DFT results

With DFT-r2SCAN, we obtain for a sheet of SnS2 (+1.5% biaxial strain in its plane) an ionization potential of 7.23 eV. Calculations on tetragonal HfGeZrTiO₈ (I-4) (+1.6% (001) biaxial strain) with DFT-r2SCAN yield a strain along the (001) plane normal of -1.170 %.